Calculated properties

We ran PBEsol+SOC on ReCl6 (P-31m) (ε_biax = +2% in the (0001) plane, all other strains zero) and found that its net magnetic moment is 0.11 μB/atom.
We ran TASK on LaY2Co4Pb2 (C2/m) and found that its net magnetic moment is 0.47 μB/atom.
We ran LDA+SOC on Ag2Sb2MnSe6 (C2/m) (with the lattice vectors of Ag2Sb2MnS6) and found that its net magnetic moment is 0.33 μB/atom.
We ran HSE06 on InMnVF6 (P312) and found that its net magnetic moment is 0.78 μB/atom.